With PET-OMat-S (machine-learned potential), we obtain for Pt2Mo2NbGe6 (space group Cm) an atomic volume of 16.2 Å³/atom.
Calculations on CdCu7O8 (space group P3m1) (-0.5% biaxial strain in the (0001) plane) with PET-OMat-S (machine-learned potential) yield an atomic volume of 12.1 Å³/atom.
Calculations on FeGeAl (space group I4mm) with r2SCAN meta-GGA yield an isotropic aggregate VP of 6.413 km s⁻¹, a transverse elastic wave velocity in the polycrystal of 3.676 km s⁻¹ and an elastic Debye temperature θD of 517.7 K.
Calculations on Ba2SeH2 (space group I4/mmm) with PET-MAD-S 1.6 (machine-learned potential) yield a compression modulus of 35 GPa.
Calculations on GaIn3PdSr (space group Cm) with HSE06 hybrid DFT yield a calculated bandgap of 0.00 eV.
With TM, we obtain for ordered TiS1.5Te0.25Se0.25 (space group P1) (remark: doubtful: it includes the strain energy of another functional's geometry) a formation enthalpy of -1.17 eV/atom.
With DFT-LDA, we obtain for Au4Ni4Zr (space group I4/mmm) (on the lattice of ZrPd4Au4) a calculated bandgap of 0.00 eV.
Calculations on PbAs (space group C2/m) (-4.5% uniaxial strain along [001]) with r2SCAN+rVV10 yield a calculated bandgap of 0.00 eV.
Calculations on CuSr (space group R-3m) (+0.75% biaxial strain in the (0001) plane) with DFT (PBEsol) yield a density of electronic states g(E) within roughly 0.2 eV on either side of the Fermi level of 0.565 states/eV per atom, an average Fermi velocity of 4.789 10⁵ m/s, an energy difference ΔE with respect to the unstrained lattice of 0.495 meV/atom and an average in-plane stress (σxx + σyy)/2 (tensile > 0) of 0.542 GPa.
With BLYP, we obtain for TlHgCsCl6 (space group P312) a modulus of rigidity (Hill average) of 3.55 GPa, an aggregate Young's modulus Y (VRH) of 9.62 GPa, a stiffness matrix element C11 of 22.89 GPa, a stiffness matrix element C12 of 14.03 GPa and a stiffness matrix element C13 of 7.05 GPa.
With DFT (PBEsol), we obtain for PtRh5 (space group P4/mmm) (on the lattice of Rh5Co) a density of electronic states g(E) within roughly 0.4 eV on either side of the Fermi level of 1.306 states/eV per atom.
Calculations on TaPt2S2Se4 (space group P3m1) (+1% uniaxial strain along [11-20]) with r2SCAN+D3(BJ) yield a density of electronic states g(E) within roughly 0.2 eV on either side of the Fermi level of 0.259 states/eV per atom, an energy difference ΔE with respect to the unstrained lattice of 0.840 meV/atom and a longitudinal stress in uniaxial tension (+) or compression (−) of 1.252 GPa.
Calculations on AlGa5P4Sb2 (space group P3m1) with PET-OMAD-S (machine-learned potential) yield an atomic volume of 22.7 Å³/atom.
With DFT (PBEsol), we obtain for Sb2Ga2NAs3 (space group P3m1) a density of electronic states g(E) within roughly 0.2 eV on either side of the Fermi level of 0.307 states/eV per atom.
Calculations on ordered Mg0.4Hg0.2Zn0.4Te (space group I-4m2) with r2SCAN meta-GGA yield a hole eff. mass (directional harmonic avg.) of 0.320 mₑ.
Calculations on Sc3AsS3 (space group P2_1/m) with HSE06 hybrid DFT yield an atomic volume of 20.5 Å³/atom.